crystal; space group; case; theory; remark; E_surf [J m⁻²]
HfNiGe2; Pmn21; (100) surface, 7.8 Å film; DFT (PBEsol); -; 1.46
CuSr(11-20) slab; R-3m, no. 166; t_film = 4.3 Å; PET-MAD-S 1.6 (machine-learned potential); -; 0.70
Sr2CuP2O8; C2/m; (001) surface, 6.3 Å film; DFT (PBEsol); not the ground state; 0.37
Al8Ir2V(001) slab; Immm, no. 71; t_film = 11.1 Å; TM; doubtful: it includes the strain energy of another functional's geometry; 2.40
AlCoTa4(110) slab; P4/mcc, no. 124; t_film = 8.8 Å; r²SCAN+rVV10; -; 3.26
Ni3Fe2Mn(100) slab; P4/nmm, no. 129; t_film = 5.2 Å; DFT (PBEsol); -; 2.67
V2S3; R-3c; (11-20) surface, 11.2 Å film; DFT (PBEsol); doubtful; 1.06
ZrSc3(110) slab; P4/mmm, no. 123; t_film = 6.8 Å; HSEsol; doubtful: it includes the strain energy of another functional's geometry; 1.36
half-Heusler lithium zinc arsenide(110) slab; -; t_film = 4.2 Å; DFT (PBEsol); -; 0.52
Bi2Pd5Sr(001) slab; Immm, no. 71; t_film = 17.2 Å; optB86b-vdW; doubtful: it includes the strain energy of another functional's geometry; 1.10
PdPt(11-20) slab; P-6m2, no. 187; t_film = 4.1 Å; HSE06 hybrid DFT; doubtful: it includes the strain energy of another functional's geometry; 1.83
Ag4ScY(100) slab; Cmmm, no. 65; t_film = 10.2 Å; r²SCAN+rVV10; -; 1.29